Computed values

Q: What does an optimally tuned hybrid (PBE-based, with a spin-orbit correction) give for tetragonal Sr<sub>4</sub>As<sub>2</sub>O (space group #139)?
A: The calculated E<sub>g</sub>^dir − E<sub>g</sub> (optimally tuned hybrid) is 0.07 eV.

Task: estimate the r²SCAN with independent particles and HSE06's gap result for Li2MgGeTe4 (space group I-42m).
Answer: polarization anisotropy of the absorption onset 0.17 eV, IPA optical dielectric constant 6.22, maximum theoretical power conversion efficiency (PCE) of a solar absorber layer 30 nm thick 8.1 % and α(589 nm) 2.09 per μm

Q: What does HSE06 give for monoclinic Mg<sub>2</sub>NbN<sub>3</sub> (space group #15)?
A: The calculated band gap E<sub>g</sub> is 2.38 eV.

Q: What does r²SCAN+rVV10 give for cubic Al<sub>5</sub>S<sub>8</sub> (space group #216)?
A: The total magnetic moment per atom is 0.07 μB/atom.

Q: What does r²SCAN+U give for Cd2Mn3O8 (space group C2/m) (remark: the magnetic order is undecided)?
A: The maximum local magnetic moment is 2.67 μB, the spontaneous magnetization is 0.72 T and the energy of the lowest non-ferromagnetic order relative to the ferromagnetic state is 0.0 meV per magnetic atom.

Task: estimate the HSEsol result for rhombohedral K<sub>3</sub>SbSe<sub>4</sub> (space group #161) (remark: without LO-TO splitting).
Answer: highest Γ-point phonon frequency 271 1/cm

Q: What does HSEsol, of the electrons alone, at long wavelengths give for CdAlSbTe (space group Pmn21)?
A: The optical birefringence is 0.035 and the refraction index is 2.927.

Q: What does DD-r²SCANH with spin-orbit coupling give for Zn2GaO2N (space group Cmc21)?
A: The calculated band gap E<sub>g</sub> is 3.30 eV.